We ran transition-state theory on r2SCAN+rVV10 on tetraisopropoxohafnium adsorbed on a full inhibitor layer of butanethiol (bound by BuSH → C4H9S* + ½ H2; 5.7 per nm²), less one molecule per cell, on pristine Ru(0001) (1.57 nm² supercell) (remark: not checked against measurements; with estimated vibrations) and found that its activation energy for molecular desorption from the Arrhenius equation at 250 °C is 0.92 eV, its log10 of the prefactor of molecular desorption in s⁻¹ at 250 °C is 19.9, its log10 k_des (k_des in s⁻¹) for desorption of the intact molecule at 150 °C is 8.8, its log10 k_des (k_des in s⁻¹) for desorption of the intact molecule at 250 °C is 11.0 and its log10 k_des (k_des in s⁻¹) for desorption of the intact molecule at 350 °C is 12.4.